| crystal | method | remark | result |
|---|---|---|---|
| a-Ti₀.₈Mg₀.₂O₁.₈/GaN interface | r2SCAN with hybrid band edges | a learned potential made the glass; this method failed a lab check: barrier for electrons | conduction-band edge of Ti₀.₈Mg₀.₂O₁.₈ above that of GaN 0.724 eV |
| a-Ta₀.₉Ga₀.₁O₂.₄/monolayer WSe₂ interface | r2SCAN with hybrid band edges | a learned potential made the glass; this method failed its lab check | conduction-band edge of Ta₀.₉Ga₀.₁O₂.₄ above that of WSe₂ 0.244 eV; valence-band edge of WSe₂ above that of Ta₀.₉Ga₀.₁O₂.₄ 3.649 eV |
| PbTiO3/YGa0.5In0.5O3 on SrTiO3(001) | a dielectric-dependent hybrid+SOC | - | valence-band edge of PbTiO₃ above that of YGa₀.₅In₀.₅O₃ 1.216 eV; calculated band gap of PbTiO₃ 2.410 eV; calculated band gap of YGa₀.₅In₀.₅O₃ 5.535 eV |
| K(110)/TiN(001) (rock salt type) interface | r2SCAN+rVV10 | - | W_sep 0.42 J m-2; work of adhesion (limited to the metal's work of cohesion) 0.26 J m-2; contact angle 0 deg; equilibrium interfacial distance d0 3.01 Å |